Computed values

Q: What does DFT (PBEsol) give for tetragonal BaMg4Ga2Al (space group P4/mmm)?
A: The ΔEf is -0.18 eV atom⁻¹.

Q: What does r2SCAN+rVV10 give for trigonal Sc2YAl3N6 (space group P3m1)?
A: The ΔEf is -1.68 eV atom⁻¹.

Task: estimate the DFT (PBEsol) result for monoclinic ZrTaIr2 (space group Pm).
Answer: ΔEf -0.68 eV atom⁻¹

Q: What does DFT (LDA) give for tetragonal Mg4CuGa (space group I422)?
A: The ΔEf is -0.12 eV atom⁻¹.

Q: What does SG4 give for tetragonal TaNbAu (space group P4/nmm)?
A: The ΔEf is -0.14 eV atom⁻¹.

Task: estimate the DFT (LDA) result for trigonal WSi5C6 (space group P3m1).
Answer: ΔEf -0.07 eV atom⁻¹

Q: What does SevenNet-0+D3(BJ) (machine-learned potential) give for AgAuBr3Cl (space group Cc)?
A: The ΔEf is -0.44 eV atom⁻¹.

Task: estimate the SevenNet-l3i5 (machine-learned potential) result for orthorhombic WRuIr2 (space group Ama2).
Answer: ΔEf -0.29 eV atom⁻¹

Q: What does hybrid DFT (HSE06) give for monoclinic Au2AgZn (space group C2/m)?
A: The ΔEf is -0.14 eV atom⁻¹.

Q: What does WC give for monoclinic Ag2PbSnS2Se2 (space group C2) (remark: doubtful: it includes the strain energy of another functional's geometry)?
A: The ΔEf is -0.27 eV atom⁻¹.

Task: estimate the TPSS result for orthorhombic Zr3VN2 (space group Amm2) (remark: doubtful: it includes the strain energy of another functional's geometry).
Answer: ΔEf -1.16 eV atom⁻¹

Q: What does hybrid DFT (HSE06) give for tetragonal BaCdPt2Ga (space group I-4m2)?
A: The ΔEf is -0.69 eV atom⁻¹.

Task: estimate the PET-OMat-S (machine-learned potential) result for trigonal Fe3Al2Ge (space group P-3m1).
Answer: ΔEf -0.27 eV atom⁻¹

Task: estimate the WC result for monoclinic Ag2In (space group C2/c).
Answer: ΔEf -0.05 eV atom⁻¹

Task: estimate the DFT (r2SCAN) result for tetragonal SrCoSi (space group P4/nmm).
Answer: ΔEf -0.43 eV atom⁻¹

Task: estimate the r2SCAN-L result for MgSc2In (space group Fm-3m).
Answer: ΔEf -0.32 eV atom⁻¹

Q: What does hybrid DFT (HSE06) give for monoclinic Bi4As2Se3S (space group Cm) (remark: doubtful: it includes the strain energy of another functional's geometry)?
A: The ΔEf is -0.24 eV atom⁻¹.

Task: estimate the hybrid DFT (HSE06) result for orthorhombic SnHf2SiO8 (space group Immm).
Answer: ΔEf -2.80 eV atom⁻¹

Task: estimate the rVV10 result for monoclinic HfZrPt2S6Se2 (space group Cm).
Answer: ΔEf -1.04 eV atom⁻¹

Task: estimate the r2SCAN+D3(BJ) result for rhombohedral Ba2SrV2O8 (space group R-3m) (remark: doubtful: it includes the strain energy of another functional's geometry).
Answer: ΔEf -3.15 eV atom⁻¹

Q: What does hybrid DFT (HSE06) give for BaPt2Cu2 (space group I4/mmm)?
A: The ΔEf is -0.35 eV atom⁻¹.

Q: What does DFT (r2SCAN) give for tetragonal MnPtNi2 (space group P4/mmm)?
A: The ΔEf is -0.37 eV atom⁻¹.

Q: What does LAK give for trigonal ZrAl2Si2 (space group P-3m1)?
A: The ΔEf is -0.19 eV atom⁻¹.

Task: estimate the PET-OMat-S (machine-learned potential) result for tetragonal BaLa3Pd (space group I4mm).
Answer: ΔEf -0.14 eV atom⁻¹

Q: What does hybrid DFT (HSE06) give for orthorhombic Cd4ZnS4Te (space group Imm2)?
A: The ΔEf is -0.74 eV atom⁻¹.

Q: What does MS0 give for tetragonal AgPdAu6 (space group I4/mmm)?
A: The ΔEf is -0.06 eV atom⁻¹.

Task: estimate the LAK result for cubic NaLi3TiS4 (space group P-43m).
Answer: ΔEf -1.54 eV atom⁻¹

Task: estimate the hybrid DFT (HSE06) result for rhombohedral HgSnF6 (space group R-3).
Answer: ΔEf -2.20 eV atom⁻¹

Q: What does DFT (r2SCAN) give for rhombohedral LiAgF2 (space group R-3m)?
A: The ΔEf is -2.17 eV atom⁻¹.

Task: estimate the DFT (LDA) result for rhombohedral CuScAl4O8 (space group R3m).
Answer: ΔEf -3.04 eV atom⁻¹

Task: estimate the r2SCAN+D4 result for monoclinic NaICl2 (space group C2/c).
Answer: ΔEf -1.24 eV atom⁻¹

Task: estimate the DFT (LDA) result for orthorhombic MnPt5 (space group Cmmm) (remark: doubtful: it includes the strain energy of another functional's geometry).
Answer: ΔEf -0.12 eV atom⁻¹